First-principles data

DFT (PBEsol) gives the band of the Si-O stretch of O bonded to Hf and Si (the lower in wavenumber of 2 such; one mode per cell) at the reacting site after the step O-H* + O-Hf(OH)3* → (O)2Hf(OH)2* + H2O (earlier: HfCl4 binds at O-H and loses Cl as HCl, then H2O replaces the grafted group's Cl with OH, releasing HCl (three times)) on OH-terminated amorphous SiO2 (4.1 OH nm⁻²) (1.5 nm² supercell) (remark: such values missed their lab check in r2SCAN+rVV10; one small patch, and a learned potential made the glass; the product may have lower forms) a harmonic frequency of 965 1/cm.

DFT (PBEsol) predicts that the band of the C-C stretch of CH bonded to two C and Ru (mixed with the bend of CH bonded to two C and Ru; the higher in wavenumber of 2 such; 2 modes per cell) at the reacting site after the step Si-H* + RuCp2 → Si-Ru(C5H5)* + CpH on Si(100)-(2×1), with one H on each dimer atom (1.2 nm² cell) (remark: the product may have lower forms) has an intensity-weighted mean harmonic frequency of 1346 1/cm.

RPBE at r2SCAN's lattice gives C incorporated on the Al sublattice next to Cl incorporated on the O sublattice in sapphire (alumina) (charge +1, C1 symmetry, local vibrational mode: the highest of 3, mainly a stretch of O-C) (remark: its lab check passed, but had no case like this) a harmonic vibrational frequency of 1137 1/cm.

RPBE at r2SCAN's lattice gives N incorporated on the O sublattice next to Si incorporated on the Zr sublattice in monoclinic zirconia (charge +2, at a 3-fold site of O, C1 symmetry, local vibrational mode: the only one, mainly a stretch of O-N) (remark: its lab check passed, but had no case like this) a harmonic vibrational frequency of 1039 1/cm.

r2SCAN+rVV10 gives the band of the antisymmetric C-H stretch of CH2 bonded to two C (mixed with the antisymmetric C-H stretch of CH3 bonded to C; one mode per cell) at the reacting site after the step N-H* + Si(nPr)(OMe)3 → N-Si(nPr)(OMe)2* + MeOH on β-Si3N4(0001) covered with NH2 (6.0 nm⁻²) and NH (6.0 nm⁻²) (1.5 nm² supercell) (remark: such values missed their lab check in r2SCAN+rVV10; the product may have lower forms) a harmonic frequency of 3046 1/cm, a Morse-corrected vibrational frequency of 2915 1/cm and a vibrational wavenumber in the harmonic approximation with hydrogen exchanged for deuterium of 2256 1/cm.

DFT (PBEsol) gives the band of the rock of CH2 bonded to C and N (mixed with the rock of CH3 bonded to C; the lower in wavenumber of 2 such; 2 modes per cell) at the reacting site before the step O-SiH2(NEt2)* + H2O → O-SiH2(OH)* + HNEt2 (earlier: SiH2(NEt2)2 binds at O-H and loses NEt2 as HNEt2) on amorphous InGaZnO4 with 6.9 OH per nm² (1.2 nm² cell) (remark: such values missed their lab check in r2SCAN+rVV10; one small patch, and a learned potential made the glass) an intensity-weighted mean harmonic frequency of 766 1/cm.

rev-vdW-DF2 predicts that the band of the Hf-O stretch of OH bonded to Hf and In (mixed with the symmetric In-C stretch of CH3 bonded to In; In-O stretch of OH bonded to Hf and In; one mode per cell) at the reacting site after the step O-H* + InMe3 → O-InMe2* + CH4 on hydroxylated m-HfO2(-111) surface (OH coverage: 2.3 nm⁻² terminal, 2.3 nm⁻² bridging) (1.3 nm² supercell) (remark: such values missed their lab check in r2SCAN+rVV10; the product may have lower forms; less sure, as it couples to atoms that were held) has a harmonic frequency of 466 1/cm.

PBEsol at r2SCAN's lattice predicts that Mg incorporated on the Ga sublattice next to Mn incorporated on the Ga sublattice in wurtzite gallium nitride [P63mc] (charge -1, Cs symmetry, local vibrational mode: the 2nd highest of 4, in a phonon gap) (remark: its lab check passed, but had no case like this) has a harmonic vibrational frequency of 359 1/cm.